Computed values

Task: estimate the r²SCAN+rVV10 result for WOF₃ (space group Cmcm, No. 63) (+2.4% (100) biaxial strain, out-of-plane dimension fixed).
Answer: average distance from each atom to its closest neighbor 1.909 Å and d_max from W to its first coordination shell 2.124 Å

Q: What does HISS give for Y₂NiZn (space group Amm2, No. 38)?
A: The atomic volume is 22.2 Å³ per atom.

Task: estimate the HSE12s result for GaAl₃PSb₃ (space group R3m, No. 160) (remark: doubtful).
Answer: computed bandgap energy 0.24 eV

Task: estimate the DFT-PBEsol result for KLiMgSe₂ (space group I4̄m2, No. 119) (remark: without LO-TO splitting).
Answer: ω_max(Γ) 379 1/cm